DFT results

amorphous InGaZnO4 (cooled at 3 K/ps), O atom (bonded to 2 In and 1 Ga at 1.84 to 2.11 Å), defect-free, quenched sample 3
functional: r2SCAN with semicore states
remark: such values missed their lab check; a learned potential made the glass
quadrupole coupling C_Q of ¹⁷O: 5.98 MHz